Calculated properties

Task: estimate the HSE06 result for Cs3RbSb2F10 in No. 38 (remark: doubtful: it includes the strain energy of another functional's geometry).
Answer: energy of mixing from Rb2SbF5 and Cs2SbF5 in the Cmcm structure 1.245 meV/atom